Calculated properties

SrCaCo4Ga3B [C2] by hybrid DFT (HSE06) (remark: doubtful: it includes the strain energy of another functional's geometry) → ΔE_mix vs. F222 SrCaCo4Ga4 and F222 SrCaCo4B4 11.11 meV atom⁻¹